Computed values

DFT (r2SCAN) run on asymmetric Σ17 (1 -5 5)/(-7 -1 1) boundary between fluorite CoSi2 grains misoriented by 61.9° with carbon in interstitial boundary sites, position 3 in the MLIP stability order of 107 sites (most stable = 1), coverage of 0.99 solute atoms per nm² (remark: not checked against measurements; may depend on the cell's size) finished: segregation energy relative to the most stable site in bulk CoSi2 (negative if bound) = -0.92 eV
r2SCAN with semicore states run on amorphous In-Ga-Zn oxide (In:Ga:Zn = 2:2:1), In atom (bonded to 5 O at 2.04 to 2.53 Å), defect-free, quenched sample 6 (remark: such values missed their lab check, which had only other elements; a learned potential made the glass) finished: C_Q(¹¹⁵In) = -240 MHz